Calculated properties

PBEsol (partly with r²SCAN force constants) + T-matrix and Boltzmann transport gives a F substitutional on N (F_N) in c-BN (charge state +2, free-carrier scattering neglected, defect concentration 1 × 10²⁰ cm⁻³) (remark: the same calculation in r2SCAN missed its lab check on dopants that give free carriers; the defect's scattering is probably a little low) a reduction in lattice thermal conductivity at 300 K of 49 % and a defect-induced thermal resistivity at 300 K of 1.1 m K/kW.